First-principles data

Crystal	Case	Theory	Remark	Absolute IR intensity A per cell (E-field perpendicular to the surface) [km/mol]
α-cristobalite SiO2(101) with a single-silanol density of 4.9 nm⁻²	band of the Si-O stretch of OH bonded to Hf and Si (one mode per cell) at the reacting site after the step O-H* + HfI4 → O-HfI3* + HI, 1.6 nm² cell	r2SCAN+rVV10	not checked against measurements; the product may have lower forms; less sure, as it couples to atoms that were held	40
otherwise H-covered Ge(001) (2 × 1), top layer Si	band of the antisymmetric stretch of H bonded to two Si (one mode per cell) at the reacting site after the step Cl* + H* → HCl(g) (with both atoms from the first of two neighbouring top atoms that aren't dimerised (SiH-Cl and SiH-H); each site atom also has an outer H), 2.6 nm² cell	DFT-PBEsol	not checked against measurements; the product may have lower forms	2.1
adsorbate-free Si(001)-(2x1)	band of the wag of GeH2 bonded to Ge (mixed with the wag of H bonded to Ge and Si; the higher in wavenumber of 2 such; one mode per cell) at the reacting site after the step Ge2H6(g) → Ge2H5* + H* (at the two atoms of one dimer (bare Si and bare Ge)), 2.4 nm² cell	r2SCAN+rVV10	not checked against measurements; the product may have lower forms	21
bare Mo(110)	band of the C-H stretch of CH3 bonded to N (the higher in wavenumber of 2 such; 2 modes per cell) at the reacting site after the step SiMe3(NMe2) → SiMe3* + NMe2*, 1.1 nm² cell	r2SCAN+rVV10	not checked against measurements; the product may have lower forms	53